Crystal, Case, Theory, Net Bader charge on the adsorbate [e], Work function change on adsorption [eV], Highest harmonic wavenumber of the adsorbate [cm-1]
MoO₂(acetylacetonate)2 adsorbed on Mo(110) with an O precoverage of 4.6 nm⁻², "1.75 nm² cell, acac: acetylacetonate", rev-vdW-DF2, -2.36, -0.82, 3118